r2SCAN predicts that tetragonal AgZnAl2 (P4mm) has a nearest-neighbour bond length d(Zn–Al) of 2.77 Å, a distance between nearest silver atoms of 2.82 Å and a distance between nearest aluminum atoms of 2.82 Å.

r2SCAN+rVV10 gives orthorhombic NH4PH2S2 (Cmme) a nearest-neighbour bond length d(N–H) of 1.03 Å, a nearest-neighbour bond length d(H–P) of 1.41 Å and a nearest-neighbour bond length d(P–S) of 2.00 Å.